* germanium(IV) sulfide (GeS2) in P63mc, No. 186: G0W0 from r2SCAN (with r2SCAN's spin-orbit coupling added) theoretical spin-orbit-corrected G0W0 minimum direct gap 1.75 eV, theoretical energy difference between the lowest direct and fundamental quasiparticle gaps (G₀W₀ including spin–orbit coupling) 0.41 eV
* Pb2SeS in R-3m, No. 166: G0W0 from r2SCAN (with r2SCAN's spin-orbit coupling added) theoretical spin-orbit-corrected G0W0 minimum direct gap 0.32 eV, theoretical energy difference between the lowest direct and fundamental quasiparticle gaps (G₀W₀ including spin–orbit coupling) 0.00 eV
* MgTeO4 in P2/c, No. 13: G0W0 from r2SCAN (with r2SCAN's spin-orbit coupling added) theoretical spin-orbit-corrected G0W0 minimum direct gap 4.66 eV, theoretical energy difference between the lowest direct and fundamental quasiparticle gaps (G₀W₀ including spin–orbit coupling) 0.10 eV
* In6SnBr8 in R-3, No. 148: G0W0 from r2SCAN (with r2SCAN's spin-orbit coupling added) theoretical spin-orbit-corrected G0W0 minimum direct gap 3.49 eV, theoretical energy difference between the lowest direct and fundamental quasiparticle gaps (G₀W₀ including spin–orbit coupling) 0.03 eV
* RbZnScTe3 in Cmcm, No. 63: G0W0 from r2SCAN (with r2SCAN's spin-orbit coupling added) theoretical spin-orbit-corrected G0W0 minimum direct gap 2.06 eV, theoretical energy difference between the lowest direct and fundamental quasiparticle gaps (G₀W₀ including spin–orbit coupling) 0.00 eV
* pyrochlore indium disilicate: G0W0 from r2SCAN (with r2SCAN's spin-orbit coupling added) theoretical spin-orbit-corrected G0W0 minimum direct gap 4.87 eV, theoretical energy difference between the lowest direct and fundamental quasiparticle gaps (G₀W₀ including spin–orbit coupling) 0.52 eV
* GaAlN2 in P3m1: G0W0 from r2SCAN (with r2SCAN's spin-orbit coupling added) theoretical spin-orbit-corrected G0W0 minimum direct gap 4.74 eV, theoretical energy difference between the lowest direct and fundamental quasiparticle gaps (G₀W₀ including spin–orbit coupling) 0.00 eV
* silicon dicarbodiimide (Si(CN2)2) in Pn-3m, No. 224: G0W0 from r2SCAN theoretical spin-orbit-corrected G0W0 minimum direct gap 6.99 eV, theoretical energy difference between the lowest direct and fundamental quasiparticle gaps (G₀W₀ including spin–orbit coupling) 0.00 eV
* Ag2CdGeTe2Se2 in C2, No. 5: G0W0 from r2SCAN (with r2SCAN's spin-orbit coupling added) theoretical spin-orbit-corrected G0W0 minimum direct gap 0.53 eV, theoretical energy difference between the lowest direct and fundamental quasiparticle gaps (G₀W₀ including spin–orbit coupling) 0.00 eV
* Cs3GaSe3 in P21/c, No. 14: G0W0 from r2SCAN (with r2SCAN's spin-orbit coupling added) theoretical spin-orbit-corrected G0W0 minimum direct gap 4.05 eV, theoretical energy difference between the lowest direct and fundamental quasiparticle gaps (G₀W₀ including spin–orbit coupling) 0.09 eV
* Rb2AuSb in Cmcm, No. 63: G0W0 from r2SCAN (with r2SCAN's spin-orbit coupling added) theoretical spin-orbit-corrected G0W0 minimum direct gap 2.01 eV, theoretical energy difference between the lowest direct and fundamental quasiparticle gaps (G₀W₀ including spin–orbit coupling) 0.00 eV
* 4H-SnS2 in P63mc: G0W0 from r2SCAN (with r2SCAN's spin-orbit coupling added) theoretical spin-orbit-corrected G0W0 minimum direct gap 2.63 eV, theoretical energy difference between the lowest direct and fundamental quasiparticle gaps (G₀W₀ including spin–orbit coupling) 0.24 eV
* CaGeN2 in I-42d, No. 122: G0W0 from r2SCAN (with r2SCAN's spin-orbit coupling added) theoretical spin-orbit-corrected G0W0 minimum direct gap 4.33 eV, theoretical energy difference between the lowest direct and fundamental quasiparticle gaps (G₀W₀ including spin–orbit coupling) 0.00 eV
* AgMg2AlS4 in I-42m, No. 121: G0W0 from r2SCAN (with r2SCAN's spin-orbit coupling added) theoretical spin-orbit-corrected G0W0 minimum direct gap 4.32 eV, theoretical energy difference between the lowest direct and fundamental quasiparticle gaps (G₀W₀ including spin–orbit coupling) 0.23 eV
* TaSbO4 in Pbcn, No. 60: G0W0 from r2SCAN (with r2SCAN's spin-orbit coupling added) theoretical spin-orbit-corrected G0W0 minimum direct gap 3.72 eV, theoretical energy difference between the lowest direct and fundamental quasiparticle gaps (G₀W₀ including spin–orbit coupling) 0.13 eV
* ZnGa2GeN4 in I-42m, No. 121: G0W0 from r2SCAN (with r2SCAN's spin-orbit coupling added) theoretical spin-orbit-corrected G0W0 minimum direct gap 3.24 eV, theoretical energy difference between the lowest direct and fundamental quasiparticle gaps (G₀W₀ including spin–orbit coupling) 0.00 eV
* InSbSe3 in Pnma, No. 62: G0W0 from r2SCAN (with r2SCAN's spin-orbit coupling added) theoretical spin-orbit-corrected G0W0 minimum direct gap 1.73 eV, theoretical energy difference between the lowest direct and fundamental quasiparticle gaps (G₀W₀ including spin–orbit coupling) 0.19 eV
* SrBi2O4 in C2/m: G0W0 from r2SCAN (with r2SCAN's spin-orbit coupling added) theoretical spin-orbit-corrected G0W0 minimum direct gap 4.12 eV, theoretical energy difference between the lowest direct and fundamental quasiparticle gaps (G₀W₀ including spin–orbit coupling) 0.10 eV
* Y4Ti3SnO14 in R-3m, No. 166: G0W0 from r2SCAN (with r2SCAN's spin-orbit coupling added) theoretical spin-orbit-corrected G0W0 minimum direct gap 5.10 eV, theoretical energy difference between the lowest direct and fundamental quasiparticle gaps (G₀W₀ including spin–orbit coupling) 0.00 eV
* BiIn2Se4I in Pnma, No. 62: G0W0 from r2SCAN (with r2SCAN's spin-orbit coupling added) theoretical spin-orbit-corrected G0W0 minimum direct gap 2.03 eV, theoretical energy difference between the lowest direct and fundamental quasiparticle gaps (G₀W₀ including spin–orbit coupling) 0.06 eV
* silver aluminum oxide (AgAlO2) in P63/mmc, No. 194: G0W0 from r2SCAN (with r2SCAN's spin-orbit coupling added) theoretical spin-orbit-corrected G0W0 minimum direct gap 4.05 eV, theoretical energy difference between the lowest direct and fundamental quasiparticle gaps (G₀W₀ including spin–orbit coupling) 1.12 eV
* BeNi7C32O32 in R3: G0W0 from r2SCAN theoretical spin-orbit-corrected G0W0 minimum direct gap 3.81 eV, theoretical energy difference between the lowest direct and fundamental quasiparticle gaps (G₀W₀ including spin–orbit coupling) 0.00 eV
* MgAl2Se4 in R-3m, No. 166: G0W0 from r2SCAN (with r2SCAN's spin-orbit coupling added) theoretical spin-orbit-corrected G0W0 minimum direct gap 2.90 eV, theoretical energy difference between the lowest direct and fundamental quasiparticle gaps (G₀W₀ including spin–orbit coupling) 0.00 eV
* Hg3BeTe4 in I-42m, No. 121: G0W0 from r2SCAN (with r2SCAN's spin-orbit coupling added) theoretical spin-orbit-corrected G0W0 minimum direct gap 0.64 eV, theoretical energy difference between the lowest direct and fundamental quasiparticle gaps (G₀W₀ including spin–orbit coupling) 0.00 eV